Calculated properties

Compound  Space group  Theory  Theoretical min. direct gap [eV]
TlLaS2  R-3m  r2SCAN+rVV10  2.78